Within r²SCAN+rVV10, averaged at 300 K, tetragonal Al2Ge2O10Te [P4_2/mnm] is found to have a mean hole mass of 1.53 mₑ.
Within DFT (r2SCAN), rhombohedral CuS2Ti [R3m] (spin-unpolarized) is found to have a calculated band gap of 0.0 eV.
Within DFT (r2SCAN), a monoclinic BIr3Y(110) slab [Cm] (remark: on the YIr2 side of (110), next to Ir and Y) is found to have a barrier to splitting adsorbed N2 in r2SCAN of 1.22 eV, a transition-state energy for splitting N2 in r2SCAN of -0.18 eV and an energy of N2's fragments side by side in r2SCAN of -2.20 eV.
The (110) surface of MnScTiO4 [Imma] was studied in DFT (r2SCAN), where its surface energy equals 1.2 J/m2.
Within DFT (r2SCAN), tetragonal Al2MgMn [P4/nmm] is found to have a shear modulus of 40 GPa and a Young's modulus of 103 GPa.
Within hybrid DFT (HSE06), Ag2CdSiTeSe3 [Cm] is found to have a calculated least direct gap of 1.26 eV.
Within DFT (r2SCAN), tetragonal Cu2FeNiS4 [P-42m] is found to have a density of 4.40 g/cm³, an energy above competing phases of 20 meV/atom and a cohesive energy of 4.06 eV/atom.
monoclinic Ca2LaMoNO5 [P2_1] was studied in hybrid DFT (HSE06), where its calculated least direct gap equals 3.57 eV and its calculated band gap with spin-orbit coupling equals 3.39 eV.